Simulation summary

| formula | symmetry | functional | N(EF) [per eV per atom] |
|---|---|---|---|
| Fe2Hf3Ru | P4/mmm | DFT (r2SCAN) | 0.23 |
| Ca2InBi2 | P63/mmc | r2SCAN+rVV10 | 0.44 |
| La2Fe17C2 | C2/m | DFT (r2SCAN) | 0.53 |
| BaCoCrP2 | I-4m2 | DFT (r2SCAN) | 0.40 |
| LaTe2 | Pma2 | r2SCAN+rVV10 | 0.092 |
| Ca5Ag2Cd | I4/mcm | DFT (r2SCAN) | 0.67 |
| U2Re2C3 | C2/m | DFT (r2SCAN) | 0.49 |
| Co4Ir3 | I4/mmm | DFT (r2SCAN) | 0.97 |